Simulation summary

CuAuMgO4 (space group Imma), Li-for-Mg substitution (Li_Mg), substitution level 1/4 by DFT-PBEsol (remark: doubtful: it relaxed to a cell whose proportions differ from the given one's by over 8%) → substitution energy 2.40 eV
Ti6Ni7Al16 (space group Fm-3m), Zn substituting for Al (12-fold site), 1 in 16 by DFT-r2SCAN → substitution energy 0.58 eV
AlTa2C MAX phase (space group P63/mmc), Li-for-Ta substitution (Li_Ta), substitution level 1/16 by DFT-HSE06 (remark: doubtful) → substitution energy 1.67 eV
NbIr₃ (space group Pm3̄m), Bi dopant on an Ir site, 1/24 substitution by optPBE-vdW → substitution energy 3.37 eV
AlGa3P2As2 (space group Amm2), Ge-for-As substitution (Ge_As), substitution level 1/8 by DFT-r2SCAN → substitution energy 1.72 eV
Mg2SiO4 (space group Fd-3m), Rh-for-Mg substitution (Rh_Mg), substitution level 1/8 by DFT-HSE06 → substitution energy 5.22 eV
In2CdO4 (space group I41/amd), As-for-Cd substitution (As_Cd), substitution level 1/4 by DFT (LDA) (remark: doubtful: it includes the strain energy of another functional's geometry) → substitution energy 2.04 eV
PdTi2ZrO (space group I4/mcm), Cl-for-O substitution (Cl_O), substitution level 1/6 by DFT-r2SCAN (remark: doubtful) → substitution energy 5.68 eV
Mo2S3Te (space group Pmm2), Fe-for-Mo substitution (Fe_Mo) (site 4 of 4), substitution level 1/8 by DFT-HSE06 (remark: doubtful: it includes the strain energy of another functional's geometry) → substitution energy 3.58 eV
AgAl (space group Fd-3m), Zn substituting for Al, 1 in 16 by AM05 (remark: doubtful: it includes the strain energy of another functional's geometry) → substitution energy 0.11 eV
Ca2PtO4 (space group Pbam), N substituting for O (next to 2 Pt), 1 in 16 by DFT (LDA) (remark: doubtful: it includes the strain energy of another functional's geometry) → substitution energy 3.38 eV
Mo4WNb2 (space group R3m), Cr-for-Mo substitution (Cr_Mo) (next to 4 Mo and 4 Nb), substitution level 1/16 by MACE-MPA-0 (machine-learned potential) → substitution energy 0.28 eV
Pb3O4 (space group Pbam), Ge-for-Pb substitution (Ge_Pb) (site 2 of 2), substitution level 1/12 by optB88-vdW (remark: doubtful: it includes the strain energy of another functional's geometry) → substitution energy 0.31 eV
Hg4SeTe3 (space group Pmn21), P-for-Se substitution (P_Se), substitution level 1/4 by r2SCAN+SOC → substitution energy 1.08 eV
Al2AsSb (space group R-3m), Te-for-Sb substitution (Te_Sb), substitution level 1/13 by r2SCAN+SOC (remark: doubtful: it includes the strain energy of another functional's geometry) → substitution energy -0.57 eV
NbVCo2 (space group P4/mmm), Zn substituting for Co, 1 in 16 by MACE-MPA-0 (machine-learned potential) → substitution energy 0.48 eV
skippenite (Bi2Se2Te) (space group R-3m), I-for-Se substitution (I_Se), substitution level 1/14 by r2SCAN+D3(BJ) (remark: doubtful) → substitution energy 0.27 eV
InZr3N (space group Cmcm), C-for-N substitution (C_N), substitution level 1/6 by DFT-r2SCAN → substitution energy 1.72 eV
Ni2HfSi2 (space group I4/mmm), Pb-for-Hf substitution (Pb_Hf), substitution level 1/5 by vdW-DF2 → substitution energy 3.68 eV
Ca3Pt2Ga4 (space group C2/m), Au substituting for Pt, 1 in 6 by DFT-HSE06 → substitution energy 0.87 eV
AgC4NH3I (space group P-1), Ga substituting for C (site 3 of 4), 1 in 16 by HSE06+D3(BJ) (remark: doubtful: it includes the strain energy of another functional's geometry) → substitution energy 2.60 eV
Al3PdCa2 (space group R-3m), Ga-for-Al substitution (Ga_Al), substitution level 1/12 by DFT-PBEsol → substitution energy -0.21 eV
TiNbSi2As2 (space group P4mm), Mn substituting for Ti, 1 in 4 by PET-OMat-S (machine-learned potential) → substitution energy 1.74 eV
InNi5Te (space group P4/mmm), Se-for-Te substitution (Se_Te), substitution level 1/4 by DFT-HSE06 → substitution energy -0.11 eV